Relaxed structures from a DFT study of an adlayer of cod on Ir(100)

They can include metastable forms and reference structures, such as a clean host or a free molecule. Learned potentials proposed many of the starting structures, and made any amorphous part.

A slab (C8H12Ir125), relaxed in rev-vdW-DF2 with the first 75 atoms held:
145
Lattice="13.643 0 0 0 13.643 0 0 0 27.5" pbc="T T F"
Ir 0 0 6
Ir 2.729 0 6
Ir 5.457 0 6
Ir 8.186 0 6
Ir 10.914 0 6
Ir 0 2.729 6
Ir 2.729 2.729 6
Ir 5.457 2.729 6
Ir 8.186 2.729 6
Ir 10.914 2.729 6
Ir 0 5.457 6
Ir 2.729 5.457 6
Ir 5.457 5.457 6
Ir 8.186 5.457 6
Ir 10.914 5.457 6
Ir 0 8.186 6
Ir 2.729 8.186 6
Ir 5.457 8.186 6
Ir 8.186 8.186 6
Ir 10.914 8.186 6
Ir 0 10.914 6
Ir 2.729 10.914 6
Ir 5.457 10.914 6
Ir 8.186 10.914 6
Ir 10.914 10.914 6
Ir 1.364 1.364 7.929
Ir 4.093 1.364 7.929
Ir 6.822 1.364 7.929
Ir 9.55 1.364 7.929
Ir 12.279 1.364 7.929
Ir 1.364 4.093 7.929
Ir 4.093 4.093 7.929
Ir 6.822 4.093 7.929
Ir 9.55 4.093 7.929
Ir 12.279 4.093 7.929
Ir 1.364 6.822 7.929
Ir 4.093 6.822 7.929
Ir 6.822 6.822 7.929
Ir 9.55 6.822 7.929
Ir 12.279 6.822 7.929
Ir 1.364 9.55 7.929
Ir 4.093 9.55 7.929
Ir 6.822 9.55 7.929
Ir 9.55 9.55 7.929
Ir 12.279 9.55 7.929
Ir 1.364 12.279 7.929
Ir 4.093 12.279 7.929
Ir 6.822 12.279 7.929
Ir 9.55 12.279 7.929
Ir 12.279 12.279 7.929
Ir 0 0 9.859
Ir 2.729 0 9.859
Ir 5.457 0 9.859
Ir 8.186 0 9.859
Ir 10.914 0 9.859
Ir 0 2.729 9.859
Ir 2.729 2.729 9.859
Ir 5.457 2.729 9.859
Ir 8.186 2.729 9.859
Ir 10.914 2.729 9.859
Ir 0 5.457 9.859
Ir 2.729 5.457 9.859
Ir 5.457 5.457 9.859
Ir 8.186 5.457 9.859
Ir 10.914 5.457 9.859
Ir 0 8.186 9.859
Ir 2.729 8.186 9.859
Ir 5.457 8.186 9.859
Ir 8.186 8.186 9.859
Ir 10.914 8.186 9.859
Ir 0 10.914 9.859
Ir 2.729 10.914 9.859
Ir 5.457 10.914 9.859
Ir 8.186 10.914 9.859
Ir 10.914 10.914 9.859
Ir 1.362 1.363 11.81
Ir 4.086 1.363 11.803
Ir 6.821 1.358 11.799
Ir 9.558 1.362 11.802
Ir 12.281 1.363 11.81
Ir 1.366 4.091 11.811
Ir 4.094 4.101 11.828
Ir 6.819 4.088 11.819
Ir 9.551 4.099 11.823
Ir 12.279 4.091 11.809
Ir 1.365 6.821 11.808
Ir 4.096 6.818 11.844
Ir 6.822 6.822 11.814
Ir 9.548 6.825 11.844
Ir 12.278 6.822 11.808
Ir 4.092 9.544 11.823
Ir 9.549 9.542 11.827
Ir 1.364 9.552 11.809
Ir 6.824 9.556 11.819
Ir 12.277 9.552 11.811
Ir 1.361 12.28 11.81
Ir 4.085 12.281 11.802
Ir 6.822 12.285 11.798
Ir 9.557 12.281 11.803
Ir 12.281 12.28 11.81
Ir 0 0 13.63
Ir 2.729 0 13.63
Ir 5.456 0 13.627
Ir 8.187 0 13.627
Ir 10.914 0 13.63
Ir 0 2.729 13.63
Ir 2.727 2.728 13.631
Ir 5.452 2.701 13.616
Ir 8.192 2.701 13.612
Ir 10.916 2.728 13.63
Ir 0.001 5.457 13.631
Ir 2.71 5.457 13.64
Ir 10.935 5.456 13.635
Ir -0.001 8.186 13.631
Ir 2.708 8.187 13.635
Ir 10.933 8.187 13.64
Ir 0 10.914 13.63
Ir 2.727 10.915 13.63
Ir 5.451 10.942 13.612
Ir 8.192 10.942 13.616
Ir 10.916 10.915 13.631
Ir 5.477 5.447 13.699
Ir 8.165 5.445 13.665
Ir 5.478 8.198 13.665
Ir 8.166 8.196 13.699
C 7.617 5.228 15.723
C 6.024 8.418 15.722
H 7.963 4.178 15.827
C 6.12 5.24 15.76
C 7.521 8.406 15.76
H 5.679 9.469 15.823
H 5.776 4.193 15.869
H 7.866 9.454 15.866
H 9.523 5.912 16.335
H 4.119 7.743 16.344
C 8.478 6.067 16.65
C 5.165 7.581 16.653
C 5.4 6.066 16.818
C 8.235 7.58 16.821
H 4.413 5.604 16.974
H 9.219 8.046 16.988
H 8.411 5.603 17.655
H 5.241 8.044 17.658
H 5.959 5.893 17.758
H 7.666 7.745 17.756

A slab (C8H12Ir125), relaxed in rev-vdW-DF2 with the first 75 atoms held:
145
Lattice="13.643 0 0 0 13.643 0 0 0 27.5" pbc="T T F"
Ir 0 0 6
Ir 2.729 0 6
Ir 5.457 0 6
Ir 8.186 0 6
Ir 10.914 0 6
Ir 0 2.729 6
Ir 2.729 2.729 6
Ir 5.457 2.729 6
Ir 8.186 2.729 6
Ir 10.914 2.729 6
Ir 0 5.457 6
Ir 2.729 5.457 6
Ir 5.457 5.457 6
Ir 8.186 5.457 6
Ir 10.914 5.457 6
Ir 0 8.186 6
Ir 2.729 8.186 6
Ir 5.457 8.186 6
Ir 8.186 8.186 6
Ir 10.914 8.186 6
Ir 0 10.914 6
Ir 2.729 10.914 6
Ir 5.457 10.914 6
Ir 8.186 10.914 6
Ir 10.914 10.914 6
Ir 1.364 1.364 7.929
Ir 4.093 1.364 7.929
Ir 6.822 1.364 7.929
Ir 9.55 1.364 7.929
Ir 12.279 1.364 7.929
Ir 1.364 4.093 7.929
Ir 4.093 4.093 7.929
Ir 6.822 4.093 7.929
Ir 9.55 4.093 7.929
Ir 12.279 4.093 7.929
Ir 1.364 6.822 7.929
Ir 4.093 6.822 7.929
Ir 6.822 6.822 7.929
Ir 9.55 6.822 7.929
Ir 12.279 6.822 7.929
Ir 1.364 9.55 7.929
Ir 4.093 9.55 7.929
Ir 6.822 9.55 7.929
Ir 9.55 9.55 7.929
Ir 12.279 9.55 7.929
Ir 1.364 12.279 7.929
Ir 4.093 12.279 7.929
Ir 6.822 12.279 7.929
Ir 9.55 12.279 7.929
Ir 12.279 12.279 7.929
Ir 0 0 9.859
Ir 2.729 0 9.859
Ir 5.457 0 9.859
Ir 8.186 0 9.859
Ir 10.914 0 9.859
Ir 0 2.729 9.859
Ir 2.729 2.729 9.859
Ir 5.457 2.729 9.859
Ir 8.186 2.729 9.859
Ir 10.914 2.729 9.859
Ir 0 5.457 9.859
Ir 2.729 5.457 9.859
Ir 5.457 5.457 9.859
Ir 8.186 5.457 9.859
Ir 10.914 5.457 9.859
Ir 0 8.186 9.859
Ir 2.729 8.186 9.859
Ir 5.457 8.186 9.859
Ir 8.186 8.186 9.859
Ir 10.914 8.186 9.859
Ir 0 10.914 9.859
Ir 2.729 10.914 9.859
Ir 5.457 10.914 9.859
Ir 8.186 10.914 9.859
Ir 10.914 10.914 9.859
Ir 1.361 1.362 11.806
Ir 4.093 1.364 11.802
Ir 6.832 1.368 11.8
Ir 9.553 1.365 11.814
Ir 12.276 1.365 11.807
Ir 1.359 4.089 11.804
Ir 4.094 4.087 11.801
Ir 6.826 4.091 11.803
Ir 9.552 4.093 11.81
Ir 12.276 4.09 11.809
Ir 1.364 6.827 11.819
Ir 4.095 6.819 11.818
Ir 6.819 6.83 11.824
Ir 9.545 6.822 11.814
Ir 12.273 6.817 11.804
Ir 6.812 9.546 11.823
Ir 9.547 9.548 11.807
Ir 12.277 9.55 11.804
Ir 1.368 9.552 11.837
Ir 4.079 9.565 11.837
Ir 1.381 12.262 11.829
Ir 4.091 12.278 11.825
Ir 6.822 12.279 11.803
Ir 9.552 12.284 11.807
Ir 12.279 12.28 11.805
Ir 0.001 0 13.627
Ir 2.727 0.021 13.618
Ir 5.465 0.021 13.616
Ir 8.184 0 13.63
Ir 0.001 2.727 13.629
Ir 2.73 2.722 13.627
Ir 5.458 2.727 13.624
Ir 8.186 2.73 13.629
Ir 10.915 2.728 13.629
Ir 2.721 5.426 13.614
Ir 5.466 5.435 13.616
Ir 8.185 5.456 13.63
Ir 10.913 5.457 13.629
Ir 13.637 5.454 13.628
Ir 8.193 8.189 13.638
Ir 10.912 8.187 13.63
Ir 13.618 8.176 13.628
Ir 5.499 10.938 13.637
Ir 8.202 10.918 13.623
Ir 10.913 10.914 13.625
Ir 13.615 10.919 13.617
Ir 10.917 13.642 13.63
Ir 2.731 8.158 13.672
Ir 5.423 8.187 13.703
Ir 2.716 10.914 13.827
H 5.597 11.084 15.619
H 3.188 6.645 15.718
C 3.252 7.756 15.704
C 4.711 8.115 15.755
C 3.467 11.271 15.898
H 3.54 12.367 15.921
H 5.301 7.223 16.039
H 0.611 9.339 15.973
C 2.12 10.815 15.98
H 1.407 11.646 16.057
C 4.792 10.707 16.352
C 1.512 9.571 16.577
C 5.123 9.253 16.673
C 2.301 8.277 16.78
H 6.219 9.215 16.784
H 1.548 7.492 16.953
H 5.087 11.311 17.234
H 1.112 9.876 17.564
H 2.876 8.349 17.721
H 4.719 9.024 17.678

A slab (C16H24Ir125), relaxed in rev-vdW-DF2 with the first 75 atoms held:
165
Lattice="13.643 0 0 0 13.643 0 0 0 27.5" pbc="T T F"
Ir 0 0 6
Ir 2.729 0 6
Ir 5.457 0 6
Ir 8.186 0 6
Ir 10.914 0 6
Ir 0 2.729 6
Ir 2.729 2.729 6
Ir 5.457 2.729 6
Ir 8.186 2.729 6
Ir 10.914 2.729 6
Ir 0 5.457 6
Ir 2.729 5.457 6
Ir 5.457 5.457 6
Ir 8.186 5.457 6
Ir 10.914 5.457 6
Ir 0 8.186 6
Ir 2.729 8.186 6
Ir 5.457 8.186 6
Ir 8.186 8.186 6
Ir 10.914 8.186 6
Ir 0 10.914 6
Ir 2.729 10.914 6
Ir 5.457 10.914 6
Ir 8.186 10.914 6
Ir 10.914 10.914 6
Ir 1.364 1.364 7.929
Ir 4.093 1.364 7.929
Ir 6.822 1.364 7.929
Ir 9.55 1.364 7.929
Ir 12.279 1.364 7.929
Ir 1.364 4.093 7.929
Ir 4.093 4.093 7.929
Ir 6.822 4.093 7.929
Ir 9.55 4.093 7.929
Ir 12.279 4.093 7.929
Ir 1.364 6.822 7.929
Ir 4.093 6.822 7.929
Ir 6.822 6.822 7.929
Ir 9.55 6.822 7.929
Ir 12.279 6.822 7.929
Ir 1.364 9.55 7.929
Ir 4.093 9.55 7.929
Ir 6.822 9.55 7.929
Ir 9.55 9.55 7.929
Ir 12.279 9.55 7.929
Ir 1.364 12.279 7.929
Ir 4.093 12.279 7.929
Ir 6.822 12.279 7.929
Ir 9.55 12.279 7.929
Ir 12.279 12.279 7.929
Ir 0 0 9.859
Ir 2.729 0 9.859
Ir 5.457 0 9.859
Ir 8.186 0 9.859
Ir 10.914 0 9.859
Ir 0 2.729 9.859
Ir 2.729 2.729 9.859
Ir 5.457 2.729 9.859
Ir 8.186 2.729 9.859
Ir 10.914 2.729 9.859
Ir 0 5.457 9.859
Ir 2.729 5.457 9.859
Ir 5.457 5.457 9.859
Ir 8.186 5.457 9.859
Ir 10.914 5.457 9.859
Ir 0 8.186 9.859
Ir 2.729 8.186 9.859
Ir 5.457 8.186 9.859
Ir 8.186 8.186 9.859
Ir 10.914 8.186 9.859
Ir 0 10.914 9.859
Ir 2.729 10.914 9.859
Ir 5.457 10.914 9.859
Ir 8.186 10.914 9.859
Ir 10.914 10.914 9.859
Ir 1.359 1.366 11.841
Ir 4.084 1.363 11.799
Ir 6.822 1.358 11.793
Ir 9.562 1.357 11.831
Ir 12.28 1.364 11.812
Ir 1.364 4.083 11.826
Ir 4.093 4.103 11.826
Ir 6.818 4.09 11.815
Ir 9.55 4.093 11.832
Ir 12.282 4.096 11.815
Ir 1.373 6.822 11.799
Ir 4.098 6.819 11.841
Ir 6.82 6.822 11.812
Ir 9.539 6.828 11.831
Ir 12.278 6.828 11.793
Ir 1.372 9.55 11.8
Ir 4.095 9.542 11.82
Ir 9.541 9.54 11.819
Ir 12.276 9.546 11.796
Ir 6.822 9.554 11.817
Ir 1.362 12.287 11.82
Ir 4.085 12.279 11.8
Ir 6.824 12.283 11.796
Ir 9.559 12.289 11.819
Ir 12.278 12.275 11.817
Ir 5.458 0.001 13.627
Ir 8.17 -0.001 13.635
Ir 2.745 2.728 13.64
Ir 5.451 2.701 13.617
Ir 8.172 2.701 13.615
Ir 0.006 5.485 13.617
Ir 2.712 5.458 13.64
Ir 10.928 5.485 13.615
Ir -0.001 8.185 13.627
Ir 2.709 8.188 13.634
Ir 10.93 8.187 13.635
Ir 0.006 10.887 13.611
Ir 2.729 10.914 13.63
Ir 5.451 10.942 13.611
Ir 8.19 10.941 13.616
Ir 10.911 10.888 13.616
Ir 2.748 13.641 13.634
Ir 10.936 2.741 13.667
Ir 13.624 2.736 13.699
Ir 5.476 5.449 13.699
Ir 8.164 5.445 13.667
Ir 5.478 8.197 13.665
Ir 8.166 8.194 13.699
Ir 10.934 13.635 13.699
Ir 13.622 13.632 13.664
C 11.482 2.959 15.723
C 7.619 5.226 15.723
C 6.025 8.419 15.72
C 13.075 13.41 15.72
C 12.981 2.943 15.759
H 11.145 4.011 15.835
H 7.957 4.175 15.835
C 6.119 5.242 15.759
C 7.523 8.405 15.759
H 5.681 9.469 15.823
H 13.418 12.359 15.823
C 11.577 13.424 15.759
H 13.327 3.99 15.87
H 5.774 4.195 15.87
H 7.867 9.452 15.871
H 11.232 12.377 15.871
H 1.338 0.444 16.339
H 9.578 2.272 16.341
H 9.523 5.915 16.341
H 4.119 7.74 16.339
C 0.292 0.603 16.652
C 10.625 2.12 16.656
C 8.476 6.065 16.656
C 5.165 7.582 16.652
C 10.866 0.607 16.823
C 0.053 2.117 16.82
C 5.405 6.068 16.82
C 8.234 7.579 16.823
H 9.88 0.143 16.99
H 1.039 2.58 16.981
H 4.419 5.604 16.983
H 9.219 8.043 16.991
H 0.219 0.139 17.657
H 10.695 2.583 17.663
H 8.406 5.603 17.662
H 5.237 8.046 17.657
H 11.435 0.441 17.759
H 13.131 2.284 17.758
H 5.971 5.902 17.758
H 7.664 7.745 17.759

A slab (C16H24Ir125), relaxed in rev-vdW-DF2 with the first 75 atoms held:
165
Lattice="13.643 0 0 0 13.643 0 0 0 27.5" pbc="T T F"
Ir 0 0 6
Ir 2.729 0 6
Ir 5.457 0 6
Ir 8.186 0 6
Ir 10.914 0 6
Ir 0 2.729 6
Ir 2.729 2.729 6
Ir 5.457 2.729 6
Ir 8.186 2.729 6
Ir 10.914 2.729 6
Ir 0 5.457 6
Ir 2.729 5.457 6
Ir 5.457 5.457 6
Ir 8.186 5.457 6
Ir 10.914 5.457 6
Ir 0 8.186 6
Ir 2.729 8.186 6
Ir 5.457 8.186 6
Ir 8.186 8.186 6
Ir 10.914 8.186 6
Ir 0 10.914 6
Ir 2.729 10.914 6
Ir 5.457 10.914 6
Ir 8.186 10.914 6
Ir 10.914 10.914 6
Ir 1.364 1.364 7.929
Ir 4.093 1.364 7.929
Ir 6.822 1.364 7.929
Ir 9.55 1.364 7.929
Ir 12.279 1.364 7.929
Ir 1.364 4.093 7.929
Ir 4.093 4.093 7.929
Ir 6.822 4.093 7.929
Ir 9.55 4.093 7.929
Ir 12.279 4.093 7.929
Ir 1.364 6.822 7.929
Ir 4.093 6.822 7.929
Ir 6.822 6.822 7.929
Ir 9.55 6.822 7.929
Ir 12.279 6.822 7.929
Ir 1.364 9.55 7.929
Ir 4.093 9.55 7.929
Ir 6.822 9.55 7.929
Ir 9.55 9.55 7.929
Ir 12.279 9.55 7.929
Ir 1.364 12.279 7.929
Ir 4.093 12.279 7.929
Ir 6.822 12.279 7.929
Ir 9.55 12.279 7.929
Ir 12.279 12.279 7.929
Ir 0 0 9.859
Ir 2.729 0 9.859
Ir 5.457 0 9.859
Ir 8.186 0 9.859
Ir 10.914 0 9.859
Ir 0 2.729 9.859
Ir 2.729 2.729 9.859
Ir 5.457 2.729 9.859
Ir 8.186 2.729 9.859
Ir 10.914 2.729 9.859
Ir 0 5.457 9.859
Ir 2.729 5.457 9.859
Ir 5.457 5.457 9.859
Ir 8.186 5.457 9.859
Ir 10.914 5.457 9.859
Ir 0 8.186 9.859
Ir 2.729 8.186 9.859
Ir 5.457 8.186 9.859
Ir 8.186 8.186 9.859
Ir 10.914 8.186 9.859
Ir 0 10.914 9.859
Ir 2.729 10.914 9.859
Ir 5.457 10.914 9.859
Ir 8.186 10.914 9.859
Ir 10.914 10.914 9.859
Ir 1.359 1.37 11.82
Ir 4.098 1.367 11.837
Ir 6.822 1.359 11.809
Ir 9.55 1.357 11.833
Ir 12.287 1.371 11.817
Ir 1.342 4.079 11.835
Ir 4.088 4.09 11.837
Ir 6.812 4.097 11.82
Ir 9.555 4.082 11.819
Ir 12.279 4.098 11.831
Ir 1.368 6.826 11.808
Ir 4.085 6.819 11.811
Ir 6.816 6.828 11.798
Ir 9.553 6.828 11.792
Ir 12.283 6.821 11.816
Ir 4.089 9.548 11.795
Ir 6.823 9.543 11.797
Ir 9.554 9.549 11.8
Ir 1.364 9.554 11.799
Ir 12.275 9.554 11.801
Ir 1.367 12.276 11.8
Ir 4.099 12.281 11.813
Ir 6.824 12.272 11.818
Ir 9.544 12.281 11.815
Ir 12.277 12.278 11.804
Ir 2.739 2.698 13.642
Ir 10.894 2.718 13.632
Ir 5.457 5.481 13.623
Ir 8.187 5.483 13.61
Ir 10.886 5.477 13.626
Ir 2.733 8.201 13.621
Ir 5.454 8.183 13.625
Ir 8.186 8.184 13.625
Ir 10.91 8.192 13.627
Ir 13.639 8.213 13.611
Ir 0.002 10.916 13.625
Ir 2.728 10.913 13.625
Ir 5.451 10.883 13.609
Ir 8.193 10.886 13.613
Ir 10.916 10.914 13.627
Ir 2.716 13.624 13.629
Ir 10.93 13.631 13.631
Ir 13.641 13.62 13.617
Ir 5.487 2.733 13.71
Ir 8.166 2.736 13.662
Ir 0.009 5.493 13.668
Ir 2.695 5.45 13.695
Ir 5.482 13.627 13.665
Ir 8.172 13.629 13.695
Ir 0.032 2.74 13.819
H 2.974 3.293 15.557
C 7.635 2.947 15.721
C 1.977 5.248 15.748
C 0.564 5.757 15.718
C 6.044 13.378 15.715
H 11.75 2.183 15.793
C 6.135 2.917 15.78
C 12.58 2.917 15.794
H 7.973 3.998 15.835
H 11.356 4.671 15.801
H 0.636 6.859 15.775
H 5.706 12.325 15.815
C 7.543 13.401 15.752
C 0.224 2.301 15.937
H 5.781 3.958 15.915
H 7.893 12.355 15.865
H 0.187 1.204 15.991
H 2.649 6.012 16.177
H 4.141 0.47 16.287
H 9.538 2.265 16.332
C 2.337 3.877 16.312
C 12.158 4.218 16.434
C 5.181 0.57 16.644
C 8.495 2.103 16.648
C 8.265 0.585 16.809
C 1.324 2.855 16.836
C 13.17 5.319 16.759
C 5.493 2.058 16.866
H 9.256 0.125 16.952
H 12.564 6.211 16.988
H 1.934 1.987 17.141
H 3.085 4.04 17.111
H 4.546 2.535 17.159
H 11.636 3.944 17.375
H 5.195 0.076 17.638
H 8.426 2.559 17.658
H 0.065 5.081 17.693
H 7.718 0.407 17.754
H 6.147 2.156 17.753
H 0.855 3.225 17.762

A slab (C24H36Ir125), relaxed in rev-vdW-DF2 with the first 75 atoms held:
185
Lattice="13.643 0 0 0 13.643 0 0 0 27.5" pbc="T T F"
Ir 0 0 6
Ir 2.729 0 6
Ir 5.457 0 6
Ir 8.186 0 6
Ir 10.914 0 6
Ir 0 2.729 6
Ir 2.729 2.729 6
Ir 5.457 2.729 6
Ir 8.186 2.729 6
Ir 10.914 2.729 6
Ir 0 5.457 6
Ir 2.729 5.457 6
Ir 5.457 5.457 6
Ir 8.186 5.457 6
Ir 10.914 5.457 6
Ir 0 8.186 6
Ir 2.729 8.186 6
Ir 5.457 8.186 6
Ir 8.186 8.186 6
Ir 10.914 8.186 6
Ir 0 10.914 6
Ir 2.729 10.914 6
Ir 5.457 10.914 6
Ir 8.186 10.914 6
Ir 10.914 10.914 6
Ir 1.364 1.364 7.929
Ir 4.093 1.364 7.929
Ir 6.822 1.364 7.929
Ir 9.55 1.364 7.929
Ir 12.279 1.364 7.929
Ir 1.364 4.093 7.929
Ir 4.093 4.093 7.929
Ir 6.822 4.093 7.929
Ir 9.55 4.093 7.929
Ir 12.279 4.093 7.929
Ir 1.364 6.822 7.929
Ir 4.093 6.822 7.929
Ir 6.822 6.822 7.929
Ir 9.55 6.822 7.929
Ir 12.279 6.822 7.929
Ir 1.364 9.55 7.929
Ir 4.093 9.55 7.929
Ir 6.822 9.55 7.929
Ir 9.55 9.55 7.929
Ir 12.279 9.55 7.929
Ir 1.364 12.279 7.929
Ir 4.093 12.279 7.929
Ir 6.822 12.279 7.929
Ir 9.55 12.279 7.929
Ir 12.279 12.279 7.929
Ir 0 0 9.859
Ir 2.729 0 9.859
Ir 5.457 0 9.859
Ir 8.186 0 9.859
Ir 10.914 0 9.859
Ir 0 2.729 9.859
Ir 2.729 2.729 9.859
Ir 5.457 2.729 9.859
Ir 8.186 2.729 9.859
Ir 10.914 2.729 9.859
Ir 0 5.457 9.859
Ir 2.729 5.457 9.859
Ir 5.457 5.457 9.859
Ir 8.186 5.457 9.859
Ir 10.914 5.457 9.859
Ir 0 8.186 9.859
Ir 2.729 8.186 9.859
Ir 5.457 8.186 9.859
Ir 8.186 8.186 9.859
Ir 10.914 8.186 9.859
Ir 0 10.914 9.859
Ir 2.729 10.914 9.859
Ir 5.457 10.914 9.859
Ir 8.186 10.914 9.859
Ir 10.914 10.914 9.859
Ir 1.349 1.353 11.843
Ir 4.089 1.384 11.819
Ir 6.816 1.373 11.795
Ir 9.562 1.36 11.819
Ir 1.371 4.087 11.81
Ir 6.815 4.102 11.839
Ir 9.54 4.09 11.811
Ir 12.286 4.077 11.821
Ir 1.37 6.823 11.801
Ir 4.091 6.804 11.837
Ir 6.823 6.822 11.809
Ir 9.555 6.828 11.807
Ir 12.285 6.815 11.794
Ir 4.112 9.546 11.802
Ir 6.82 9.542 11.823
Ir 1.363 9.563 11.796
Ir 9.547 9.554 11.825
Ir 12.273 9.564 11.807
Ir 1.365 12.282 11.808
Ir 4.102 12.284 11.789
Ir 6.818 12.277 11.792
Ir 9.545 12.279 11.816
Ir 12.274 12.283 11.808
Ir 12.287 1.353 11.861
Ir 4.091 4.104 11.869
Ir 5.456 0.004 13.627
Ir 8.155 0.006 13.613
Ir 5.479 2.708 13.646
Ir 8.188 2.712 13.634
Ir 10.893 2.744 13.639
Ir 10.931 5.449 13.605
Ir 0.012 5.479 13.649
Ir 2.716 8.219 13.598
Ir 10.948 8.18 13.61
Ir 13.64 8.201 13.597
Ir 0.008 10.919 13.648
Ir 2.758 10.911 13.605
Ir 5.455 10.934 13.628
Ir 8.157 10.923 13.617
Ir 2.756 13.622 13.608
Ir 2.705 2.73 13.689
Ir 0.008 2.75 13.698
Ir 2.676 5.477 13.719
Ir 5.493 5.478 13.716
Ir 8.213 5.483 13.665
Ir 5.466 8.175 13.666
Ir 8.212 8.174 13.688
Ir 10.898 10.924 13.683
Ir 0 13.578 13.729
Ir 10.899 13.612 13.682
C 0.47 5.827 15.696
C 8.59 6.072 15.692
C 8.561 7.574 15.731
C 5.404 7.662 15.738
C 0.199 11.326 15.719
C 10.643 11.49 15.742
C 10.649 12.992 15.727
H 0.251 1.656 15.847
C 2.106 2.63 15.752
C 0.61 2.688 15.759
H 9.651 5.743 15.753
C 1.968 5.771 15.789
C 5.472 6.169 15.771
H 0.142 6.887 15.773
H 9.611 7.926 15.817
H 1.243 10.972 15.842
C 0.172 12.824 15.808
H 9.604 13.348 15.828
H 2.424 1.575 15.88
H 4.444 5.801 15.863
H 2.336 6.809 15.896
H 4.349 7.978 15.877
H 9.589 11.163 15.851
H 1.214 13.169 15.944
H 13.094 9.415 16.227
H 11.469 1.211 16.325
H 3.991 3.454 16.298
H 12.192 5.165 16.288
H 6.112 9.583 16.288
H 7.962 4.171 16.379
C 13.232 5.015 16.626
C 6.248 8.547 16.64
C 12.968 10.446 16.602
C 11.5 0.168 16.683
C 2.957 3.479 16.682
C 7.805 5.224 16.671
C 13.481 3.501 16.793
C 6.295 5.471 16.847
C 7.755 8.277 16.817
C 11.456 10.717 16.777
H 12.491 3.028 16.892
C 2.535 4.928 16.937
H 10.973 9.733 16.891
C 12.954 13.401 16.938
H 5.83 4.49 17.035
H 8.233 9.252 17.004
H 13.467 0.637 17.361
H 3.405 5.45 17.366
H 13.283 5.483 17.631
H 5.785 8.52 17.649
H 13.423 10.444 17.614
H 10.982 0.181 17.665
H 2.997 2.965 17.665
H 1.784 4.948 17.744
H 8.288 5.328 17.665
H 7.907 7.69 17.744
H 11.295 11.236 17.742
H 0.346 3.326 17.761
H 6.137 6.058 17.773
H 12.978 12.655 17.752
